gaseous NbI5, name: niobium pentaiodide | r2SCAN-D4//ωB97X-D3(BJ) (remark: not checked against measurements; this method's vertical and adiabatic electronic energies are in an impossible order, so at least one is poor) | adiabatic electron affinity 3.32 eV